With PET-MAD-S 1.6+D3(BJ) (machine-learned potential), we obtain for hexagonal LaFBr2 (space group P6_3/mmc) (remark: without LO-TO splitting) a highest phonon wavenumber at q = 0 (without LO–TO splitting) of 303 cm-1. Calculations on tetragonal AlFeMn2 (space group P4/mmm) (on the lattice of Mn2FeGa) with HSE06 (remark: doubtful: it relaxed to a cell whose proportions differ from the given one's by over 8%; without LO-TO splitting) yield a highest phonon wavenumber at q = 0 (without LO–TO splitting) of 299 cm-1. With HSE06, we obtain for orthorhombic Pt2Mo (space group Immm) (-0.8% biaxial strain in the (100) plane) (remark: without LO-TO splitting) a highest phonon wavenumber at q = 0 (without LO–TO splitting) of 195 cm-1. Calculations on orthorhombic IrTi (space group Cmmm) (-1.5% biaxial strain in the (001) plane) with HSE06 (remark: without LO-TO splitting) yield a highest phonon wavenumber at q = 0 (without LO–TO splitting) of 341 cm-1. With SevenNet-l3i5 (machine-learned potential), we obtain for tetragonal AgBa2PO6 (space group I4/m) (remark: doubtful: it relaxed to a cell whose proportions differ from the given one's by over 8%; without LO-TO splitting) a highest phonon wavenumber at q = 0 (without LO–TO splitting) of 673 cm-1. With SevenNet-0 (machine-learned potential), we obtain for tetragonal Co3Ru3NbTa (space group P4mm) (remark: without LO-TO splitting) a highest phonon wavenumber at q = 0 (without LO–TO splitting) of 203 cm-1. With HSE06+D3(BJ), we obtain for orthorhombic TeSe3O8 (space group Ama2) (-1% uniaxial strain along [010]) (remark: without LO-TO splitting) a highest phonon wavenumber at q = 0 (without LO–TO splitting) of 940 cm-1. Calculations on Sr2PdH4 (space group I4/mmm) with HSE06 (remark: without LO-TO splitting) yield a highest phonon wavenumber at q = 0 (without LO–TO splitting) of 1784 cm-1. Calculations on Sr2PtAl (space group R3m) with PBEsol (remark: without LO-TO splitting) yield a highest phonon wavenumber at q = 0 (without LO–TO splitting) of 305 cm-1. Calculations on orthorhombic iron monoboride (space group Cmcm) (+2.25% shear strain between [100] and [001]) with r2SCAN (remark: without LO-TO splitting) yield a highest phonon wavenumber at q = 0 (without LO–TO splitting) of 820 cm-1. Calculations on rhombohedral RhLiS2 (space group R-3m) with PBEsol (remark: without LO-TO splitting) yield a highest phonon wavenumber at q = 0 (without LO–TO splitting) of 318 cm-1. With PBEsol, we obtain for tetragonal Fe4Mo (space group I4/m) (remark: without LO-TO splitting) a highest phonon wavenumber at q = 0 (without LO–TO splitting) of 304 cm-1.